DFT results

| crystal | symmetry | case | functional | remark | substitution energy [eV] |
|---|---|---|---|---|---|
| AlB2-type TiB2 | P6/mmm | P substituting for B, 1 in 16 | PET-OMat-S (machine-learned potential) | - | 2.17 |
| kesterite CZGeS | - | Si at the Ge position, substituted fraction x = 1/4 | PET-OMat-S (machine-learned potential) | - | -0.76 |
| CuKS | Pnma | Pb at the Cu position, substituted fraction x = 1/8 | hybrid DFT (HSE06) | - | 1.45 |
| tetragonal YC2 | I4/mmm | N substituting for C, 1 in 16 | SevenNet-0 (machine-learned potential) | - | -1.17 |
| AuNa$_{2}$Sb | Cmcm | As at the Sb position, substituted fraction x = 1/8 | DFT-PBEsol | - | -0.08 |
| BiCuSn | F$\bar{4}$3m | In at the Sn position, substituted fraction x = 1/8 | MACE-MPA-0+D3(BJ) (machine-learned potential) | - | 0.01 |
| C$_{2}$La$_{3}$N$_{3}$Rh$_{2}$ | I4/mmm | O at the C position, substituted fraction x = 1/10 | hybrid DFT (HSE06) | doubtful: it includes the strain energy of another functional's geometry | -0.18 |
| Hf$_{2}$SeTe$_{5}$Zr | P3m1 | Ta at the Hf position (next to 6 Te), substituted fraction x = 1/8 | rVV10 | - | 1.67 |
| trimagnesium dinitride | P6$_{3}$/mmc | S at the N position (5-fold site), substituted fraction x = 1/28 | hybrid DFT (HSE06) | doubtful: it includes the strain energy of another functional's geometry | 1.51 |
| Cd$_{2}$SSe | P$\bar{1}$ | Br at the S position (site 1 of 2), substituted fraction x = 1/9 | PBEsol+D3 | doubtful: it includes the strain energy of another functional's geometry | -0.60 |
| Ir$_{2}$RhTe$_{6}$ | C2/m | Sb at the Ir position, substituted fraction x = 1/12 | hybrid DFT (HSE06) | doubtful: it includes the strain energy of another functional's geometry | 2.44 |
| BaVO3Cl | Pnma | I substituting for Cl, 1 in 8 | DFT (r2SCAN) | - | 1.77 |
| yttrium monoaluminate | Pnma | As at the Al position, substituted fraction x = 1/8 | DFT-PBEsol | - | 6.93 |
| BaCoO$_{8}$Se$_{2}$ | R$\bar{3}$ | N at the O position (4-fold site), substituted fraction x = 1/24 | DFT (r2SCAN) | - | 4.73 |
| Cd$_{3}$S$_{2}$Te$_{2}$Zn | Pm | P at the S position (next to 4 Cd), substituted fraction x = 1/8 | PET-MAD-S 1.6 (machine-learned potential) | - | 1.72 |
| Cu$_{3}$GeMg$_{2}$ | R$\bar{3}$m | As at the Ge position, substituted fraction x = 1/4 | vdW-DF-cx | doubtful: it includes the strain energy of another functional's geometry | 0.18 |
| BNb$_{2}$Ru$_{6}$ | Fm$\bar{3}$m | Ta at the Nb position, substituted fraction x = 1/8 | optB86b-vdW | doubtful: it includes the strain energy of another functional's geometry | -0.25 |
| As$_{6}$BGa$_{5}$ | P1 | Si at the As position (site 5 of 6), substituted fraction x = 1/24 | hybrid DFT (HSE06) | doubtful | 1.28 |
| AsCuO$_{4}$ | I$\bar{4}$ | Au at the Cu position, substituted fraction x = 1/4 | DFT-PBEsol | - | 0.66 |
| cesium fluoborate | Pnma | Ra at the Cs position, substituted fraction x = 1/4 | SCAN+rVV10 | doubtful: it includes the strain energy of another functional's geometry | 1.31 |
| BaSi$_{2}$Zn$_{6}$ | P4/mmm | Hg at the Zn position (12-fold site), substituted fraction x = 1/24 | DFT (r2SCAN) | - | 0.10 |
| C-type lutetium disilicate | - | Sn at the Lu position, substituted fraction x = 1/6 | MACE-MPA-0 (machine-learned potential) | - | 6.70 |
| BaIn2Sb | P4mm | Sn substituting for In, 1 in 16 | r2SCAN+SOC | doubtful: it includes the strain energy of another functional's geometry | 0.40 |
| KNbO3 | P4mm | Ge substituting for Nb, 1 in 8 | PET-OMat-S (machine-learned potential) | doubtful: it relaxed to a cell whose proportions differ from the given one's by over 8% | 5.41 |
| LuAuIn | P31m | Cd substituting for Au (next to 3 In and 6 Lu), 1 in 9 | DFT-PBEsol | - | 1.27 |
| MoS$_{8}$TiW$_{2}$ | P3m1 | Bi at the Mo position, substituted fraction x = 1/4 | optB86b-vdW | doubtful: it includes the strain energy of another functional's geometry | 6.21 |
| Ni7Sn | P-6m2 | Au substituting for Ni (site 1 of 3), 1 in 21 | MS1 | doubtful: it includes the strain energy of another functional's geometry | -0.16 |
| Au$_{2}$GaMn | Fm$\bar{3}$m | Ge at the Ga position, substituted fraction x = 1/8 | DFT (r2SCAN) | - | 0.75 |
| CuNi$_{4}$Ta | F$\bar{4}$3m | Pd at the Ni position, substituted fraction x = 1/16 | r2SCAN+rVV10 | doubtful: it includes the strain energy of another functional's geometry | 0.54 |
| hexagonal pentatitanium trisilicide | - | Hf at the Ti position (8-fold site), substituted fraction x = 1/30 | hybrid DFT (HSE06) | - | 0.81 |
| Ga$_{4}$NiSc | P2$_{1}$/m | In at the Ga position (2-fold site), substituted fraction x = 1/16 | DFT (r2SCAN) | - | 0.54 |
| SnPtS3Se | Cm | Sb substituting for Se (next to 3 Sn), 1 in 6 | HSE06+D3(BJ) | doubtful: it includes the strain energy of another functional's geometry | 2.19 |